With rev-vdW-DF2, we obtain for Ti(N(CH3)2)2Cl adsorbed on N/Ti-terminated TiN(100) a net charge of the adsorbed species by Bader analysis of -0.21 e, a work function shift on adsorption at 1 adsorbate per 1.07 nm² of -0.26 eV and a largest harmonic frequency of the adsorbed species of 3055 1/cm.
Calculations on RuCp2 adsorbed on bare Cu2O(111) (coverage 0.81 per nm², intact) with r2SCAN+rVV10 yield a net charge of the adsorbed species by Bader partitioning of 0.06 e and a shift in the local vacuum level above the surface upon adsorption of -0.96 eV.
Calculations on Ru(cyclo[CCHCHCHCH]) adsorbed on Ru(10-15) with rev-vdW-DF2 yield a net charge of the adsorbed species by Bader analysis of -0.42 e, a work function shift on adsorption at 1 adsorbate per 1.35 nm² of -0.38 eV and a largest harmonic frequency of the adsorbed species of 3088 1/cm.
Calculations on CCC adsorbed on Ir(111) with rev-vdW-DF2 yield a net charge of the adsorbed species by Bader analysis of -0.77 e, a work function shift on adsorption at 1 adsorbate per 1.03 nm² of -0.13 eV and a largest harmonic frequency of the adsorbed species of 1292 1/cm.
Calculations on atomic F adsorbed on hydroxylated monoclinic ZrO2(-111), with 2.3 terminal OH, 2.3 bridging OH and 2.3 H2O per nm² (surface concentration 0.75E14 cm-2) with r2SCAN+rVV10 yield a net charge of the adsorbed species by Bader partitioning of -0.76 e, a shift in the local vacuum level above the surface upon adsorption of 0.20 eV and an adsorbate spin magnetic moment from Hirshfeld partitioning (absolute value) of 0.00 Bohr magnetons.
Calculations on atomic N adsorbed on bare θ-TaN(0001), ending in Ta (coverage 1.12 per nm²) with r2SCAN+rVV10 (remark: the surface is metastable, as it has a lower form) yield a net charge of the adsorbed species by Bader partitioning of -1.48 e, an adsorption-induced work function change of -0.03 eV and an adsorbate spin magnetic moment from Hirshfeld partitioning (absolute value) of 0.00 Bohr magnetons.
With rev-vdW-DF2, we obtain for adsorbed CHCHCCH on Rh(111) a net charge of the adsorbed species by Bader analysis of -0.47 e, a work function shift on adsorption at 1 adsorbate per 1.01 nm² of -0.59 eV and a largest harmonic frequency of the adsorbed species of 3013 1/cm.
Calculations on SiMe3(OEt) adsorbed on bare β-Mo2N(001) (molecularly adsorbed at 0.69 per nm²) with r2SCAN+rVV10 (remark: the surface is metastable, as it has a lower form) yield a net charge of the adsorbed species by Bader partitioning of -0.11 e and an adsorption-induced work function change of -0.86 eV.